{"compound": "Al3PAs2", "space_group": "I-4m2", "method": "PW91", "directionally averaged hole effective mass (harmonic mean) [mₑ]": 0.267}
{"compound": "Na2GaAlO4", "space_group": "Pc", "method": "GGA-PBEsol", "directionally averaged hole effective mass (harmonic mean) [mₑ]": 3.040}
{"compound": "Zr3HfO8", "space_group": "P-4m2", "method": "revPBE", "remark": "doubtful", "directionally averaged hole effective mass (harmonic mean) [mₑ]": 1.594}
{"compound": "BiAgF4", "space_group": "R-3m", "method": "GGA-PBE", "remark": "doubtful", "directionally averaged hole effective mass (harmonic mean) [mₑ]": 4.355}
{"compound": "GaAuS2", "space_group": "R-3m", "method": "PW91", "directionally averaged hole effective mass (harmonic mean) [mₑ]": 0.548}
{"compound": "LuScSi2O7", "space_group": "C2", "system": "+1.5% biaxial strain in the (001) plane", "method": "GGA-PBEsol", "remark": "doubtful", "directionally averaged hole effective mass (harmonic mean) [mₑ]": 2.442}
{"compound": "NbTaS5", "space_group": "Pmm2", "method": "GGA-PBE", "remark": "doubtful: it relaxed to a cell whose proportions differ from the given one's by over 8%", "directionally averaged hole effective mass (harmonic mean) [mₑ]": 0.875}
{"compound": "ZnMg3O4", "space_group": "R-3m", "system": "(0001) plane strained biaxially by -2%", "method": "GGA-PBE", "directionally averaged hole effective mass (harmonic mean) [mₑ]": 1.113, "energy difference ΔE with respect to the unstrained lattice [meV atom⁻¹]": 9.499, "average of the two in-plane principal stresses (tension taken as positive) [GPa]": -7.771}
{"compound": "Ga2HgS4", "space_group": "Ama2", "method": "GGA-PBEsol", "directionally averaged hole effective mass (harmonic mean) [mₑ]": 0.394, "total-energy difference E − E(ordered I-4) [meV atom⁻¹]": 49.31}
{"compound": "SiO2", "space_group": "Imma", "system": "(100) plane strained biaxially by -0.8%", "method": "GGA-PBE", "remark": "doubtful", "directionally averaged hole effective mass (harmonic mean) [mₑ]": 1.911}
{"compound": "wolframite-type GaTaO4", "space_group": "P2/c", "method": "LAK", "remark": "doubtful", "directionally averaged hole effective mass (harmonic mean) [mₑ]": 2.125}
{"compound": "TaScO4", "space_group": "P-4m2", "method": "GGA-PBEsol", "directionally averaged hole effective mass (harmonic mean) [mₑ]": 1.189}
{"compound": "AgHF2", "space_group": "R-3m", "method": "PBE+D4", "remark": "doubtful", "directionally averaged hole effective mass (harmonic mean) [mₑ]": 5.040}
{"compound": "MnRb2Te2", "space_group": "Ibam", "method": "GGA-PBEsol", "directionally averaged hole effective mass (harmonic mean) [mₑ]": 0.659, "largest local magnetic moment (spin contribution) [μB]": 4.068}
{"compound": "TiZrPb2O6", "space_group": "Pmm2", "method": "DFT-LDA", "remark": "doubtful", "directionally averaged hole effective mass (harmonic mean) [mₑ]": 0.497}
{"compound": "HfAl2PbO6", "space_group": "P4/mmm", "system": "external pressure of 2 GPa", "method": "GGA-PBE", "directionally averaged hole effective mass (harmonic mean) [mₑ]": 0.443}
{"compound": "Hf3N4", "space_group": "Fd-3m", "method": "GLLB-SC", "directionally averaged hole effective mass (harmonic mean) [mₑ]": 0.875}
{"compound": "MoWO6", "space_group": "C2/m", "method": "GGA-PBE", "remark": "doubtful: the gap is so narrow that the bands may be inverted", "directionally averaged hole effective mass (harmonic mean) [mₑ]": 1.892}
{"compound": "LuSbO3", "space_group": "R-3", "method": "r²SCAN", "directionally averaged hole effective mass (harmonic mean) [mₑ]": 3.158}
{"compound": "AlIn3Cu4O8", "space_group": "P2/m", "method": "SCAN", "remark": "doubtful", "directionally averaged hole effective mass (harmonic mean) [mₑ]": 3.220}
{"compound": "Ge2Si", "space_group": "I-4m2", "system": "(110) plane strained biaxially by -1%", "method": "GFN1-xTB (tight binding)", "remark": "doubtful: the gap is so narrow that the bands may be inverted", "directionally averaged hole effective mass (harmonic mean) [mₑ]": 0.125}
{"compound": "Cd5SSe3Te", "space_group": "Imm2", "method": "r2SCAN+rVV10", "directionally averaged hole effective mass (harmonic mean) [mₑ]": 0.259}
{"compound": "ZnCdGa4Se8", "space_group": "C2", "method": "r²SCAN", "directionally averaged hole effective mass (harmonic mean) [mₑ]": 0.384}
{"compound": "GaAlP2", "space_group": "P-4m2", "system": "-0.5% biaxial strain in the (001) plane", "method": "revPBE", "directionally averaged hole effective mass (harmonic mean) [mₑ]": 0.272}